{"compound": "AgYSi", "space_group": "Pnma, orthorhombic", "system": "(100) surface, 14.1 Å thick", "method": "r²SCAN", "E_surf [J/m²]": 1.51}
{"compound": "Co2CsP2", "space_group": "I4/mmm, tetragonal", "system": "(100) surface, 3.6 Å thick", "method": "DFT-LDA", "remark": "doubtful: it includes the strain energy of another functional's geometry", "E_surf [J/m²]": 1.35}
{"compound": "InRh5Ta4", "space_group": "P4/mmm, tetragonal", "system": "(110) surface, 4.1 Å thick", "method": "GGA-PBEsol", "E_surf [J/m²]": 2.44}
{"compound": "double perovskite Ba2NaO6I", "system": "(110) surface, 5.9 Å thick", "method": "PBEsol+D3", "remark": "doubtful: it includes the strain energy of another functional's geometry", "E_surf [J/m²]": 1.04}
{"compound": "InKGe2O6", "space_group": "C2/c, monoclinic", "system": "(001) surface, 10.9 Å thick", "method": "DFT-LDA", "remark": "doubtful: it includes the strain energy of another functional's geometry", "E_surf [J/m²]": 1.17}
{"compound": "Sn2Ca6O", "space_group": "Fm-3m, cubic", "system": "(111) surface, 16.9 Å thick", "method": "GGA-PBEsol", "E_surf [J/m²]": 0.90}
{"compound": "CdHg3S2Te2", "space_group": "R3m", "system": "(11-20) surface, 8.7 Å film", "method": "HISS", "remark": "doubtful: it includes the strain energy of another functional's geometry", "E_surf [J/m²]": 0.12}
{"compound": "PdLaGeP", "space_group": "P4/nmm, tetragonal", "system": "(100) surface, 8.3 Å thick", "method": "r²SCAN", "E_surf [J/m²]": 1.18}
{"compound": "Al3Rh2", "space_group": "P-3m1, trigonal", "system": "(0001) surface, 10.2 Å thick", "method": "r2SCAN+SOC", "remark": "doubtful: it includes the strain energy of another functional's geometry", "E_surf [J/m²]": 1.63}
{"compound": "IrRhCoAl3", "space_group": "P4mm", "system": "(110) surface, 8.3 Å film", "method": "r²SCAN", "E_surf [J/m²]": 2.19}
{"compound": "Ga3AlSeTe5", "space_group": "Cm", "system": "(010) surface, 8.3 Å film", "method": "GGA-PBEsol", "E_surf [J/m²]": 0.32}
{"compound": "CsHO", "space_group": "Pnma, orthorhombic", "system": "(110) surface, 9.2 Å thick", "method": "r²SCAN", "E_surf [J/m²]": 0.18}
{"compound": "IrTi3", "space_group": "Fm-3m, cubic", "system": "(110) surface, 11.0 Å thick", "method": "r²SCAN", "E_surf [J/m²]": 2.15}
{"compound": "TbCsS2", "space_group": "R-3m, rhombohedral", "system": "(11-20) surface, 6.1 Å thick", "method": "GGA-PBEsol", "E_surf [J/m²]": 0.65}
{"compound": "Na2CN2", "space_group": "C2/m", "system": "(010) surface, 9.9 Å film", "method": "MACE-MPA-0 (machine-learned potential)", "E_surf [J/m²]": 0.38}
{"compound": "MgCdZn2Te4", "space_group": "P3m1", "system": "(11-20) surface, 11.0 Å film", "method": "DFT-LDA", "remark": "doubtful: it includes the strain energy of another functional's geometry", "E_surf [J/m²]": 0.33}